Simulation summary

We ran DD-PBE0 on HSE06 geometries on Os substituting for Hf in baddeleyite-type HfO2 (charge -3, spin 1/2, about C1 symmetry, nucleus: O with 1 Os at 2.01 Å and 3 Hf at 2.07 to 2.22 Å, 2.01 Å from the atom with the most spin) (remark: this charge is never the stable one; the sign means little, as η is near 1) and found that its ¹⁷O CQ is 1.77 MHz.